First-principles data

| Compound | Symmetry | System | Functional | Remark | Result |
|---|---|---|---|---|---|
| ordered MgP₀.₅As₁.₅ | Cmc2₁ | - | r²SCAN | - | a-axis length 12.44 Å; unit-cell parameter b 7.164 Å; cell length c 6.560 Å; mass per unit volume 3.459 g cm⁻³; average nearest-neighbor distance 2.386 Å; average nearest-neighbor distance around P (CN = 4) 2.314 Å |
| ordered Hf₀.₅Zr₀.₅N | P6₃/mmc | - | GGA-PBEsol | without LO-TO splitting | highest optical phonon frequency at Γ 587 cm-1 |
| HfZrGeN | P-6m2 | - | MACE-MPA-0 (machine-learned potential) | - | bulk modulus B0 167 GPa |
| CaAgCu | P4/nmm | - | AM05 | - | average DOS within approximately ±0.2 eV of the Fermi level 0.462 states/eV per atom |
| Li₂Be₂PSb | P4mm | in the unit cell of Li₂Be₂PAs | HSE | - | calculated direct band gap 1.474 eV |
| Zr3Sc3Ru2Pt4 | I4/mmm | - | HSE | - | average DOS within approximately ±0.4 eV of the Fermi level 0.467 states/eV per atom; ω_max(Γ) of the simulation cell 285.9 cm-1 |
| TiGaSb | P4/nmm | - | HSE | - | calculated VBM–CBM gap 0.00 eV |
| HfFe5 | F-43m | - | PET-OMat-S (machine-learned potential) | - | cell volume per atom 12.9 A^3/atom |